Compound & Space group & Functional & Kurtz–Perry effective second-harmonic generation coefficient dKP [pm/V] & d_max for E(2ω) ∥ E(ω) [pm/V] & Miller δ [pm/V] \\
\hline
GaAgSeS & Cc & r2SCAN & 23.1 & 38.6 & 0.110 \\
aluminum thiophosphate & I-4 & r2SCAN & 11.2 & 15.3 & 0.214 \\
Al5As3S3 & Pmm2 & r2SCAN & 11.0 & 16.0 & 0.086 \\
AlZnAsS & R3m & r2SCAN & 16.2 & 23.0 & 0.085 \\